Simulation summary

| formula | symmetry | system | functional | remark | result |
|---|---|---|---|---|---|
| CoCu | P-6m2 | (11-20) surface, 6.1 Å film | DFT (PBEsol) | doubtful | DOS spin polarization near E<sub>F</sub> -71.56 % |
| TaWO4 | Cmmm | (100) surface, 3.5 Å film | DFT (PBE) | doubtful: it includes the strain energy of another functional's geometry | surface energy per unit area 1.3 J m⁻² |